First-principles data

Task: estimate the r2SCAN result for Pt3Zn2 (space group P4/mmm).
Answer: ΔE_f -0.50 eV/atom

Q: What does r2SCAN-L give for CaPd2Sn (space group Pmmn, no. 59) (remark: doubtful: it includes the strain energy of another functional's geometry)?
A: The ΔE_f is -0.70 eV/atom.

Q: What does PBEsol give for CsMg2Zn2As3 (space group Pmmm, no. 47)?
A: The calculated widest DOS gap near the Fermi level E_F is 0.688 eV and the calculated electronic gap between occupied and empty levels is 0.688 eV.

Q: What does WC give for Cu_Mg in K2Mg2AsBi (space group P4mm, no. 99) (substitution level 1/8)?
A: The calculated widest DOS gap near the Fermi level E_F is 0.315 eV and the calculated electronic gap between occupied and empty levels is 0.000 eV.

Q: What does PBEsol give for the Pd5Ni7(100) surface (space group C2/m, no. 12) (d_slab = 11.7 Å)?
A: The surface energy γ is 1.98 J/m².

Task: estimate the HSE06 result for the Cs2SrPb2Se4(100) surface (space group C2/m, no. 12) (d_slab = 8.3 Å).
Answer: calculated minimum direct band gap 2.259 eV

Task: estimate the r2SCAN result for a neutral Pt vacancy in BaRhPt2Ga4 (space group R-3m) (32-atom cell).
Answer: mean outward NN displacement Δr around the defect -0.038 Å and largest host-atom relaxation distance 0.135 Å

Task: estimate the HSE06 result for a thin film exposing the (110) face of RhNiAl2 (approximately 12 Å thick, with Co on the outermost Al sites) (remark: doubtful).
Answer: work function Φ 4.55 eV